{"compound": "B_Si at the (131) twin boundary in C54 TiSi2", "system": "1 solute atom per 0.73 nm², axes chosen with a < b < c", "method": "GGA-PBEsol", "remark": "not checked against measurements", "segregation energy from a substitutional site in bulk TiSi2 (negative if bound) (most stable site) [eV]": -0.85}
{"compound": "B substituting for Si at the coincidence interface of C54 TiSi2(001) with Ti-terminated TiN(111)", "system": "substituting for Si 4.2 Å from the interface plane, one solute atom per 1.38 nm², matched at 7:19 surface cells, rotated by 4.2°, TiN strained by -3.1% and -3.6%, with a the shortest axis and c the longest", "method": "r²SCAN", "remark": "not checked against measurements; an idealized interface, with no sites tried inside the TiN; the host has moments that may be an artifact; the interface was relaxed in a higher electronic state; the solute relaxes over 1 Å off that site", "segregation energy from a substitutional site in bulk TiSi2 (negative if bound) [eV]": -1.23}